Calculated properties

[r²SCAN+rVV10] OH-terminated m-HfO2(-111) (terminal OH: 2.3 nm⁻², bridging OH: 2.3 nm⁻²), O atom (bonded to C and Hf) of intact adsorbed Hf(OMe)4, surface coverage 0.76 nm⁻² (remark: a bond of the surface opens): r(O-C) = 1.39 angstrom, r(O-Hf) = 1.92 angstrom, height above the topmost non-hydrogen atom of the adsorbate-free surface = 2.7 angstrom
[DD-PBE0 on HSE06 geometries] diamond cubic Si (Fd-3m), Ir at an interstitial site (Ir_i), charge 0, spin 1/2, about Cs symmetry, nucleus: Si with 4 Si at 2.35 to 2.37 Å, 3.8 Å from the atom with the most spin, mean of 2 alike (remark: the isotropic part lacks core polarization): Fermi-contact hyperfine coupling a for silicon-29 = -15.0 MHz, ²⁹Si dipolar hyperfine coupling T (A∥ = a_iso + 2T) = -2.00 MHz
[optB88-vdW//rev-vdW-DF2] surface reaction SiSiSi_ads → Si2_ads + Si_ads on single-crystal Ir(211) (remark: not checked against measurements; an adsorbate's atoms are at most weakly bonded to each other): reaction energy with each species adsorbed separately = 0.43 eV
[ωB97M-V/SMD//B3LYP-D4] second transition state in the aqueous oxidation of the Si-H bond of Si(SiH3)2F-H (a cluster model of silicon) by peracetic acid, 3 further explicit waters, etchant at 1 mol/L, multistep oxidation; at this point: H-O forms, Si-H breaks, O-O breaks and H transfer: Si-H Wiberg bond order (bond to the leaving group) = 0.59, intrinsic atomic orbital partial charge on the central silicon atom = 0.87 e, net atomic charge of the leaving H from IAO population analysis = -0.18 e